Computed values

When Cl substituting for Te in Mo2Se3Te (space group P-6m2) (1 in 6) is calculated with HSE06+D3(BJ) (remark: doubtful), the net spin moment of the cell is 1 μB.
We ran vdW-DF2 on RuLa₃Te (space group No. 12) (remark: doubtful: the cells may differ in a second way, such as a distortion that only some of them made, so their differences needn't come from the stated change) and found that its density of states within about 0.4 eV of the Fermi level is 0.739 states/eV per atom.
When an aluminum-for-platinum substitution (site 1 of 2) in Pt₄Rh₇Ru (space group No. 164) (x_Al = 25%) is calculated with rMS-RPBEl, the density of states within about 0.4 eV of the Fermi level is 1.174 states/eV per atom.
When Rb2Ga2As2O (space group C2/m) is calculated with MACE-MPA-0+D3(BJ) (machine-learned potential), the volume is 23.8 Å³/atom.
When the (112̄0) face of NbRbCl₆ (space group No. 166) (slab thickness = 19.2 Å) is calculated with r2SCAN meta-GGA, the electron affinity is 5.32 eV.
We ran DFT (PBEsol) on PtSrSi (space group No. 129) and found that its density of states within about 0.4 eV of the Fermi level is 0.635 states/eV per atom.
When a gold-for-magnesium substitution (5-fold site) in Mg₃BN₃ (magnesium boron nitride) (space group No. 123) (1 out of 24) is calculated with r2SCAN meta-GGA (remark: doubtful), the net spin moment of the cell is 1 μB.
We ran SOGGA on TaNiO₄ (space group No. 109) and found that its hole mass (harmonic mean over directions) is 4.654 m_e and its largest spin moment on one atom is 0.782 μB.
We ran MS-B86bl on the (100) face of Zn₂Hg₃Te₅ (space group No. 44) (slab thickness = 8.9 Å) (remark: doubtful: it includes the strain energy of another functional's geometry) and found that its surface energy is 0.10 J/m2.
When a neutral vacancy on the ruthenium sublattice in RuLa₂Si (space group No. 160) (28-atom supercell) is calculated with rev-vdW-DF2 (remark: doubtful: the average over energy may be far from the value at the Fermi level itself, and can even change the other way), the density of states within about 0.4 eV of the Fermi level is 1.057 states/eV per atom.
We ran HSE06 hybrid DFT on AgCuCr₂SbS₆ (space group No. 5) and found that its calculated band gap is 0.62 eV.
We ran r2SCAN meta-GGA on an aluminum-for-zinc substitution in Zn₂Cu₂Mg₃P₄ (space group No. 164) (1 out of 8) and found that its substitution energy is 0.42 eV.
When BiSbSe₂Te (space group No. 11) is calculated with HSE06+D3, the mean spacing of the layers is 10.04 Å.
We ran r²SCAN+rVV10 on the (010) face of BiFePb₂O₆ (space group No. 12) (slab thickness = 8.5 Å) (remark: not the ground state) and found that its ionization potential is 5.77 eV.
We ran HISS on the (100) surface of Mg3ZnO4 (space group Imm2) (8.7 Å film) and found that its calculated smallest direct gap is 4.697 eV.
We ran r2SCAN meta-GGA on the (100) face of ScSrAs (space group No. 129) (slab thickness = 10.6 Å) and found that its mean distance to the nearest neighbour is 2.877 Å, its distance between the film's outermost nuclei is 8.990 Å and its shortest distance between two atoms is 2.639 Å.
When a silver-for-lead substitution (7-fold site) in TiZr₂Pb₃O₉ (space group No. 8) (1 out of 9) is calculated with SCAN+rVV10, the net spin moment of the cell is 0.999 μB and the largest spin moment on one atom is 0.327 μB.
When Al₂Cu₅ZnCa₄ (space group No. 38) is calculated with r2SCAN meta-GGA, the density is 4.513 g/cm³, the mean distance to the nearest neighbour is 2.774 Å, the lattice constant a is 8.525 Å, the lattice constant b is 5.475 Å, the lattice constant c is 9.418 Å and the mean distance from Zn to its 12 nearest neighbours is 2.937 Å.
When Ag substituting for Ni in Ni4CuIn (space group F-43m) (1 in 16) is calculated with HSE06 hybrid DFT (remark: not the ground state; doubtful), the density of states within about 0.4 eV of the Fermi level is 0.622 states/eV per atom.
When the (001) face of BiLuO₄ (space group No. 13) (slab thickness = 10.8 Å) is calculated with HISS, the calculated smallest direct gap is 3.130 eV.
We ran optB88-vdW on a neutral vacancy on the carbon sublattice in CSi₇ (space group No. 115) (32-atom supercell) and found that its density of states within about 0.4 eV of the Fermi level is 0.083 states/eV per atom.
We ran DFT (PBEsol) on a cadmium-for-indium substitution in InAgPdHf (space group No. 216) (1 out of 8) and found that its density of states within about 0.4 eV of the Fermi level is 0.424 states/eV per atom.
When a platinum-for-iron substitution in L12 FeNi₃ (space group No. 221) (1 out of 8) is calculated with r2SCAN meta-GGA, the density of states within about 0.4 eV of the Fermi level is 0.685 states/eV per atom, the spin polarisation near the Fermi level is -59.04 %, the net spin moment of the cell is 39.48 μB and the largest spin moment on one atom is 3.230 μB.
We ran HSE06+D3(BJ) on a phosphorus-for-tellurium substitution (site 3 of 3) in Pt₂HfSe₃Te₃ (space group No. 8) (1 out of 12) and found that its calculated gap between filled and empty levels is 0.000 eV and its calculated widest gap near the Fermi level is 0.203 eV.
We ran r2SCAN meta-GGA on Ti17CuAg9 (space group I4mm) and found that its lattice constant a is 8.678 Å and its lattice constant c is 12.10 Å.
When a sulfur-for-oxygen substitution (site 2 of 3) in Fe₂K₆O₅ (space group No. 8) (1 out of 10) is calculated with DFT (PBEsol), the net spin moment of the cell is 0.000 μB and the largest spin moment on one atom is 2.988 μB.
When a neutral gallium-on-indium antisite defect in Ga₂InScN₄ (space group No. 166) (32 atoms per supercell, pure elements as reference) is calculated with PET-OMat-S+D3(BJ) (machine-learned potential), the formation energy is -0.63 eV.
We ran r²SCAN+D3(BJ) on Ge substituting for Al (8-fold site) in TiIr2RhAl4 (space group R-3m) (1 in 16) (remark: not the ground state) and found that its density of states within about 0.4 eV of the Fermi level is 0.448 states/eV per atom, its spin polarisation near the Fermi level is 19.31 %, its net spin moment of the cell is 3.475 μB and its largest spin moment on one atom is 0.754 μB.
We ran HSE06 hybrid DFT on the (112̄0) face of TlScGeCl₆ (space group No. 149) (slab thickness = 6.7 Å) and found that its electron affinity is 3.00 eV.
We ran optB88-vdW on a neutral niobium-on-tungsten antisite defect (site 2 of 2) in MoW₂NbSe₈ (space group No. 8) (24 atoms per supercell, pure elements as reference) (remark: doubtful: it includes the strain energy of another functional's geometry) and found that its formation energy is -0.83 eV.
When a germanium-for-bismuth substitution (site 2 of 2) in HfBi₂CaO₆ (space group No. 146) (1 out of 6) is calculated with HSEsol, the calculated widest gap near the Fermi level is 1.792 eV, the calculated gap between filled and empty levels is 1.531 eV, the net spin moment of the cell is 1 μB and the largest spin moment on one atom is 0.356 μB.
When a hydrogen-for-oxygen substitution (next to 2 Mo and 2 Ni) in Mo₃Ni₂O₈ (space group No. 186) (1 out of 16) is calculated with HSE03 (remark: doubtful), the net spin moment of the cell is 7 μB.